First-principles data

Q: What does LAK with a full core hole on r2SCAN geometries give for an O atom (neighbours Zn at 1.89 Å (which has 4 O), Ga at 1.97 Å (4 O), In at 2.37 Å (6 O), In at 2.37 Å (6 O); 1.89 Å from the defect) at an O vacancy (charge 0; the missing O was bonded to 1 In and 2 Ga; nearest metals Ga at 1.6 Å, Ga at 1.8 Å, In at 2.3 Å, Zn at 2.9 Å and Zn at 3.0 Å) in amorphous InGaZnO4 (1 eV broadening, energy scale calibrated to ZnO's measured peak) (remark: such values missed their lab check; a learned potential made the glass)?
A: The O K-edge onset energy (σ = 0.25 Mb) is 531.19 eV, the centroid energy of the O K-edge absorption spectrum between 528 and 548 eV is 538.38 eV, the E_peak (O K-edge XAS, peak 1 of 3) is 533.5 eV, the O K-edge XAS peak position (peak 2 of 3) is 536.9 eV and the O K-edge XANES peak position (peak 3 of 3) is 540.1 eV.

Q: What does r2SCAN+rVV10//rev-vdW-DF2 give for the reaction Rh(EtCp)(cod)* → Rh(cyclo[CH2CH2CHCHCH2CHCHCH])(EtCp)* + H* on Rh(111) (cod: 1,5-cyclooctadiene) (remark: this method puts whole depositions too far uphill; the slab's lower magnetic state isn't used)?
A: The energy of reaction with all species adsorbed separately is -2.12 eV.

Task: estimate the CCSD(T)//ωB97X-D3(BJ) result for the gas-phase dissociative ionization e⁻ + AsCl2(NHMe) → AsCl(NHMe) + Cl⁺ + 2 e⁻ (remark: not checked against measurements).
Answer: thermochemical threshold Eth(0 K) 16.22 eV

Q: What does r²SCAN give for interstitial H in amorphous In-Ga-Zn oxide (In:Ga:Zn = 2:1:1) (171-atom sample no. 3, Fermi level at the conduction band minimum, against ½H2) (remark: a learned potential made the glass; not checked against measurements; the trap may ionise in a larger cell)?
A: The lowest formation energy over all sites for a hydroxyl next to two trapped electrons at charge -1 is 0.71 eV.

Q: What does ωB97M-V//ωB97X-D3(BJ) give for the gas-phase dissociative ionization e⁻ + BMe2Et → BMeEt⁺ + CH3 + 2 e⁻ (remark: not checked against measurements)?
A: The thermochemical threshold Eth(0 K) is 10.28 eV.

Q: What does LAK on r2SCAN geometries give for an In atom (with a share of the trapped electrons; neighbours O at 2.08, 2.13 and 2.14 Å; nearest metal In at 2.66 Å; 4.4 Å from the defect) at interstitial H (charge -1; as a hydroxyl; nearest metals Zn at 2.2 Å, Zn at 2.3 Å, In at 2.5 Å, Zn at 2.7 Å and Zn at 2.9 Å) in amorphous phase of In-Ga-Zn-O with 1:1:4 cation stoichiometry (remark: such values missed their lab check, which had only other elements; a learned potential made the glass; metals trap two of the electrons, and in HSE06 such forms are almost never as stable as charge +1; includes a lasting rearrangement of the glass)?
A: The nuclear quadrupole interaction constant C_Q(¹¹⁵In) is -410 MHz and the quadrupolar asymmetry is 0.23.

Q: What does PBEsol at r2SCAN's lattice give for a defect pair of an As substitutional and Cl at an interstitial site in diamond cubic silicon (charge 0, Cs symmetry, local vibrational mode: the only one, mainly a stretch of Si-Cl)?
A: The harmonic wavenumber for a supercell of 64 lattice sites with single-k-point sampling is 526 cm-1.

Q: What does optB88-vdW//r2SCAN+rVV10 give for the reaction Ru(tmm)(CO)3 → Ru(tmm)(CO)2* + CO* (Ru(tmm)(CO)3 = tricarbonyl(trimethylenemethane)ruthenium) at a full inhibitor layer of CF3COOH (bound by CF3COOH → C2O2F3* + ½ H2; 6.1 per nm²) on pristine Cu(111) (1.48 nm² cell) (remark: not checked against measurements; a surface atom is drawn up, over an unknown barrier)?
A: The energy of the adsorbed products relative to the separated reactants is 1.23 eV.

Q: What does optB88-vdW//rev-vdW-DF2 give for the reaction cyclo[C(CHCH)CCHCHCH]* → cyclo[C(CCH)CCHCHCH]* + H* on Ir(211) (remark: the same calculation in rev-vdW-DF2 missed its lab check)?
A: The barrier height from the adsorbed reactant to the transition state is 0.75 eV.

Q: What does transition-state theory on optB88-vdW//r2SCAN+rVV10 give for tetrakis(dimethylamido)molybdenum adsorbed on amorphous Ta2O5 with 4.7 OH/nm² (1.27 nm² cell, gas at 10 Pa) (remark: not checked against measurements; one patch of a glass that a learned potential made; the slab has a lower form)?
A: The log₁₀ of the equilibrium fractional surface coverage of the undissociated molecule at 250 °C, reactions excluded is -5.4.

Task: estimate the r2SCAN+rVV10//rev-vdW-DF2 result for Cp adsorbed on Ni/Si-terminated NiSi(111) (remark: the same calculation in rev-vdW-DF2 missed its lab check).
Answer: E_f (vs. CH4(g), H2(g)) 4.75 eV

Q: What does CCSD(T)//PBE0-D3(BJ) give for the gas-phase reaction SiF3(SH) → SiF3 + SH (remark: not checked against measurements)?
A: The BDE at 298 K is 402.3 kJ mol⁻¹.